HSEsol predicts that Ge$_{2}$Si (space group I4/mmm, #139) has a theoretical energy band gap of 0.00 eV.
GGA-PBEsol gives Sc4S (space group Cmce) a density of states within about 0.2 eV of the Fermi energy of 1.402 states/eV per atom.
GGA-PBEsol gives Tl2RuCl2Br4 (space group C2/m) a density of states within about 0.2 eV of the Fermi energy of 0.539 states/eV per atom, a spin polarization near the Fermi level of -91.14 % and a maximum local spin moment of 1.281 μB.
PET-OMat-S (machine-learned potential) predicts that CoIrHf$_{3}$Si$_{4}$ (space group Cm, #8) has a lowest zone-center optical phonon frequency (negative if imaginary) of 78.39 cm^-1.